Calculated properties

Within r²SCAN, neutral v(Nb) (site 2 of 3) in TaNb3V2C3 in #156 (36-atom cell, chemical potentials of the pure elements) is found to have a defect formation energy of 4.63 eV.
Neutral V(Pt) (site 5 of 5) in TiFePt14 in #123 (32-atom cell, chemical potentials of the pure elements) was studied in r²SCAN, where its defect formation energy equals 1.27 eV.
Within GGA-PBEsol, CaCo5Zn7 in #5 is found to have a N(E) within ~0.4 eV of E_F of 0.744 states/eV per atom, a spin polarization ratio near the Fermi energy of -43.89 % and a largest atomic spin magnetic moment of 1.361 Bohr magnetons.
the (101) V2Mn3Al surface in #123 (8.2 Å thick film) was studied in r2SCAN+rVV10 (remark: doubtful), where its vacuum work function equals 3.72 eV.
Within HSE, the (100) MgCd2S2Se surface in #44 (10.4 Å thick film) is found to have a computed E_g of 2.86 eV.
the (10-10) Sc2Pd3Al surface in #164 (11.7 Å thick film) was studied in GGA-PBEsol, where its N(E) within ~0.2 eV of E_F equals 0.644 states/eV per atom.
Within SOGGA, Ba2MoS4 in #139 is found to have a N(E) within ~0.4 eV of E_F of 0.465 states/eV per atom.
Within r²SCAN, the (100) Rh4CoNi5 surface in #12 (19.1 Å thick film) is found to have a N(E) within ~0.2 eV of E_F of 0.894 states/eV per atom, a spin polarization ratio near the Fermi energy of -55.99 % and a largest atomic spin magnetic moment of 2.215 Bohr magnetons.
Within r2SCAN-L, neutral Pd(i) in Pd6S in #163 (supercell size: 42 atoms, chemical potential limit: Pd-rich) (remark: doubtful: it includes the strain energy of another functional's geometry) is found to have a defect formation energy of 3.17 eV.
the (0001) MnFe2Ni2 surface in #166 (12.0 Å thick film) was studied in HISS (remark: doubtful: the cells may be in different spin or electronic states, so their differences needn't come from the stated change), where its vacuum work function equals 4.22 eV.
Within HSE, a neutral Se-on-S antisite (3-fold site) in Mg3Pb3S4Se2 in C2 (36-atom cell, from the pure elements) (remark: doubtful: it includes the strain energy of another functional's geometry) is found to have a defect formation energy of 0.09 eV.
Within r²SCAN, HfZr3O8 in Pm is found to have an onset energy of strong light absorption (abs. coeff. 10/μm) of 5.159 eV, a R(589 nm) of 17.17 %, a 589 nm refractive index of 2.415, a k (589 nm) of 0.000, a 193 nm refractive index of 3.238 and a k (193 nm) of 1.005.
Te(S) (site 2 of 3) in ordered VPtS1.5Se2.5 in #8 (1 out of 6) was studied in r2SCAN+rVV10, where its net spin magnetisation per cell equals 4 Bohr magnetons and its largest atomic spin magnetic moment equals 1.357 Bohr magnetons.
the (11-20) RbPdF6 surface in #166 (3.9 Å thick film) was studied in HSE03 (remark: doubtful: the cells may be in different spin or electronic states, so their differences needn't come from the stated change), where its N(E) within ~0.2 eV of E_F equals 0.563 states/eV per atom.
ZrNbNiP in P21/m was studied in HSE (remark: doubtful: it includes the strain energy of another functional's geometry), where its E_f equals -0.96 eV atom⁻¹.
The (100) surface of Pd5In2Ge in Pbam (11.2 Å film) was studied in r²SCAN, where its N(E) within ~0.2 eV of E_F equals 0.353 states/eV per atom.
Pt9Li2Ag in #164 was studied in vdW-DF3-opt1, where its atomic volume equals 14.7 Å³ per atom.
Within HSE, ordered CdAs0.75P1.25 in #1 is found to have an E_f of -0.15 eV atom⁻¹.
The (100) surface of Pd3In2As in Cmc21 (5.8 Å film) was studied in HSE (remark: doubtful: it includes the strain energy of another functional's geometry), where its γ_surf equals 0.96 J/m^2.
ordered Cd0.8Hg0.2S0.8Se0.2 in #44 was studied in GGA-PBEsol, where its hole effective mass (harmonic mean over directions) equals 0.188 m0, its Hill shear modulus equals 16.70 GPa, its Young's modulus (Voigt–Reuss–Hill average) equals 45.80 GPa, its VRH Poisson's ratio equals 0.371 and its longitudinal wave speed c_L in a polycrystal equals 3.819 km s⁻¹.
Within r2SCAN50, plutonium(III) oxysulfide (Pu2O2S) in #164 is found to have a computed largest gap near E_F of 3.716 eV, a computed HOMO-LUMO energy gap ΔE_HL of 3.716 eV and a largest atomic spin magnetic moment of 4.381 Bohr magnetons.
the (010) Ag5In2Sn2 surface in #2 (5.1 Å thick film) was studied in HSE (remark: doubtful), where its N(E) within ~0.2 eV of E_F equals 0.371 states/eV per atom.
Within optB88-vdW, the (11-20) PbSnSe2 surface in #166 (4.3 Å thick film) is found to have a valence band maximum below the vacuum level of 4.80 eV.
Neutral Pt(Zr) in ZrPtSSe3 in #6 (24-atom host supercell) was studied in DFT-LDA, where its computed largest gap near E_F equals 0.234 eV and its computed HOMO-LUMO energy gap ΔE_HL equals 0.234 eV.
Within r2SCAN+rVV10, the (110) Zr5Ru4Ni surface in #123 (9.1 Å thick film) is found to have a vacuum work function of 4.27 eV.
Within GGA-PBEsol, the (100) surface of ZnO in Pnma (14.2 Å film) is found to have a γ_surf of 0.78 J/m^2.
Within GGA-PBEsol, the (11-20) LaPdSi surface in #194 (6.3 Å thick film) is found to have a vacuum work function of 3.60 eV.
Within PET-OMAD-S (machine-learned potential), Cs5AuAsP in #160 is found to have a Hill shear modulus of 6.76 GPa, a Young's modulus (Voigt–Reuss–Hill average) of 18.01 GPa, a highest phonon frequency at q = 0 for the cell used in the calculation of 296.4 1/cm, an energy of mixing ΔE_mix (reference states: Cs5AuAs2 and Cs5AuP2, both in space group R-3m) of -0.195 meV atom⁻¹, a VRH Poisson's ratio of 0.332 and a longitudinal wave speed c_L in a polycrystal of 2.222 km s⁻¹.
Within optPBE-vdW, a neutral Cu interstitial in Ge7C in Imm2 (32-atom cell, C-rich) (remark: doubtful: it includes the strain energy of another functional's geometry) is found to have a defect formation energy of 1.18 eV.
The (010) surface of Ba2Se3 in Cmc21 (8.8 Å film) was studied in HSE (remark: doubtful: it includes the strain energy of another functional's geometry), where its γ_surf equals 0.26 J/m^2.
ordered Ti2PdSi1.5Ge0.5 in #38 was studied in r2SCAN+SOC, where its N(E) within ~0.4 eV of E_F equals 0.553 states/eV per atom and its energy of mixing ΔE_mix (reference states: Ti2PdSi2 and Ti2PdGe2, both in space group P4/mbm) equals 2.093 meV atom⁻¹.
Within SevenNet-0 (machine-learned potential), the (11-20) Ti4InGeC2 surface in #187 (6.2 Å thick film) is found to have a γ_surf of 1.85 J/m^2.